crystal, case, method, remark, result
Pm-3n Mo3Ga(100) deposited on P-31m CdAs2O6(10-12), -, r2SCAN+rVV10 with HSE06 band edges, this method failed a lab check: a barrier's change between two metals on one substrate, Schottky barrier Φn 0.45 eV; Schottky barrier Φp 3.77 eV
"Ni2Si–Si(001) interface, with Ba segregated at the interface", -, r2SCAN with HSE06 band edges, this method failed its lab check, Schottky barrier Φn 0.35 eV; Schottky barrier Φp 0.77 eV
Cl in an interstitial site at the interface between Y3Si5(0001) and the Si(111) substrate, 1.3×10¹⁴ atoms/cm², r2SCAN, another sort of site lies lower; a lone dopant may differ; an idealized interface; this method failed its lab check, "barrier height for electrons (ΦB,n) 0.14 eV; ΦBp 0.64 eV"
Fm-3m Rh(100) deposited on P6_3/mmc InGaO3(11-20), -, r2SCAN+rVV10 with HSE06 band edges, this method failed a lab check: a barrier's change between two metals on one substrate, Schottky barrier Φn 0.19 eV; Schottky barrier Φp 3.11 eV
Y3Si5–CdSe(0001) interface, -, r2SCAN with HSE06 band edges, this method failed a lab check: a barrier's change between two contacts on one III–V crystal; this method failed a lab check: a barrier's change between two nitrides or other such compounds on Si or Ge, Schottky barrier Φn 0.33 eV; Schottky barrier Φp 1.08 eV
monolayer WS2 on W(110), -, r2SCAN+rVV10 with HSE06 band edges, "this method failed a lab check: a barrier's change between two contacts, against spectra", Schottky barrier Φn 0.767 eV; Schottky barrier Φp 1.299 eV
P63/mmc Ti(10-10) on Fddd RuGa2(010), -, r2SCAN+rVV10 with HSE06 band edges, this method failed a lab check: a barrier's change between two metals on one substrate, Schottky barrier Φn 0.72 eV; Schottky barrier Φp -0.13 eV
RhTe2–single-layer GaSe interface, -, r2SCAN+rVV10 with HSE06 band edges, "this method failed a lab check: a barrier's change between two contacts, against spectra", Schottky barrier Φn 1.462 eV; Schottky barrier Φp 1.526 eV
Pmmn TaNi3(100) deposited on C2/m HgCdO2(11-1), -, r2SCAN+rVV10 with HSE06 band edges, this method failed a lab check: a barrier's change between two metals on one substrate, Schottky barrier Φn -0.11 eV; Schottky barrier Φp 1.96 eV
ScZn–InP(001) interface, -, r2SCAN with HSE06 band edges, this method failed its lab check, Schottky barrier Φn 0.16 eV; Schottky barrier Φp 1.17 eV
Sc5Si3–AlN(10-10) interface, -, r2SCAN with HSE06 band edges, this method failed its lab check, Schottky barrier Φn 1.66 eV; Schottky barrier Φp 3.95 eV
R-3m Bi(01-12) deposited on P4_2/mnm MnF2(100), -, r2SCAN+rVV10 with HSE06 band edges, this method failed a lab check: a barrier's change between two metals on one substrate, Schottky barrier Φn 1.67 eV; Schottky barrier Φp 3.15 eV
RhSi–CdSe(0001) interface, -, r2SCAN with HSE06 band edges, this method failed a lab check: a barrier's change between two contacts on one III–V crystal; this method failed a lab check: a barrier's change between two nitrides or other such compounds on Si or Ge, Schottky barrier Φn -0.16 eV; Schottky barrier Φp 1.58 eV
Pm-3m Cu3Au(111) deposited on R3m InSe(0001), -, r2SCAN+rVV10 with HSE06 band edges, this method failed a lab check: a barrier's change between two metals on one substrate, Schottky barrier Φn -0.10 eV; Schottky barrier Φp 1.22 eV
monolayer PtTe2 on Sb(0001), -, r2SCAN+rVV10 with HSE06 band edges, "this method failed a lab check: a barrier's change between two contacts, against spectra", Schottky barrier Φn 0.412 eV; Schottky barrier Φp 0.239 eV
TaV2–4H-SiC(0001) interface, -, r2SCAN with HSE06 band edges, this method failed its lab check, Schottky barrier Φn 1.40 eV; Schottky barrier Φp 1.73 eV